The reaction aniline → NHPh* + H* (by N-H scission, opening one of the surface's Si-O bonds) on SiO₂(101) (α-cristobalite, OCH₃ coverage 4.9 nm⁻²) (1.63 nm² supercell) was studied in r²SCAN+rVV10, where its Bader charge of the reacting O atom at the transition state equals -1.56 e, its Bader charge of the reacting Si atom at the transition state equals 3.31 e, its Bader charge of the reacting N atom at the transition state equals -1.48 e and its Bader charge of the reacting H atom at the transition state equals 0.55 e.

The reaction O-H* + MoCl5 → O-MoCl4* + HCl at a full inhibitor layer of methanethiol (bound by MeSH + OH* → CH3S* + H2O; 4.5 per nm²), less one molecule per cell, on amorphous Al₂O₃ film surface with an areal OH density of 7.2/nm² (1.11 nm² supercell) was studied in r²SCAN+rVV10 (remark: an unconfirmed saddle; one patch of a glass that a learned potential made; the slab has a lower form), where its Bader charge of the reacting O atom at the transition state equals -1.24 e, its Bader charge of the reacting H atom at the transition state equals 0.51 e, its Bader charge of the reacting Mo atom at the transition state equals 2.10 e and its Bader charge of the reacting Cl atom at the transition state equals -0.53 e.

The reaction [C4H10O3Si]H* + HfCp(NMe2)3 → [C4H10O3Si]Hf(C5H5)(NMe2)2* + HNMe2 (HfCp(NMe2)3 = (cyclopentadienyl)tris(dimethylamido)hafnium) at a full inhibitor layer of butyltrihydroxysilane (bound by Si(nBu)(OH)3 + OH* → SiC4H11O3* + H2O; 4.2 per nm²), less one molecule per cell, on amorphous HfO2 with 6.7 OH per nm² (1.19 nm² cell) was studied in r²SCAN+rVV10 (remark: an unconfirmed saddle; one patch of a glass that a learned potential made; the reference layer relaxed to a lower form), where its Bader charge of the reacting O atom at the transition state equals -1.52 e, its Bader charge of the reacting H atom at the transition state equals 0.57 e, its Bader charge of the reacting Hf atom at the transition state equals 2.34 e and its Bader charge of the reacting N atom at the transition state equals -1.24 e.

The reaction C6H9* + H2O → hexyne + OH* at a full inhibitor layer of 3-hexyne (bound by hexyne → C6H9* + ½ H2; 2.8 per nm²) on TiN (100), bare (1.78 nm² supercell) was studied in r²SCAN+rVV10, where its Bader charge of the reacting O atom at the transition state equals -1.21 e and its Bader charge of the reacting H atom at the transition state equals 0.52 e.